CoPtNiSi6 in P3m1 / HSE06 hybrid DFT (remark: doubtful: it includes the strain energy of another functional's geometry) / ΔE_f: -0.41 eV/atom
CAsF5N2OTe2 in P21/c / SevenNet-0+D3(BJ) (machine-learned potential) (remark: doubtful: it relaxed to a cell whose proportions differ from the given one's by over 8%) / ΔE_f: -0.98 eV/atom
Hg2ZnTe3 in Immm / r²SCAN+rVV10 / ΔE_f: -0.11 eV/atom
SnTaSTe3 in P3m1 / HSE06+D3(BJ) / ΔE_f: -0.33 eV/atom
Rh3Ir5 in I-4m2 / PET-OMat-S (machine-learned potential) / ΔE_f: -0.02 eV/atom
Ta2PdSi2 in P4/mbm / DFT-LDA (remark: doubtful: it includes the strain energy of another functional's geometry) / ΔE_f: -0.54 eV/atom
AgAu in Pmma / HSE06 hybrid DFT (remark: doubtful: it includes the strain energy of another functional's geometry) / ΔE_f: -0.05 eV/atom [experiment: Ag0.5Au0.5 (alloy, Fm-3m): formation enthalpy -0.95 kcal/mol (solid solution)]
Mg3HgZn3S7 in R3m / HSE06 hybrid DFT / ΔE_f: -1.08 eV/atom
MgCd2Cl6 in C2/m / r²SCAN+rVV10 / ΔE_f: -1.69 eV/atom
CsRbO2 in C2/c / HSE06 hybrid DFT / ΔE_f: -0.99 eV/atom
SrSbAsO6 in P-31m / DFT-LDA / ΔE_f: -2.09 eV/atom
Sb4Te3 in R-3m / r2SCAN meta-GGA / ΔE_f: -0.08 eV/atom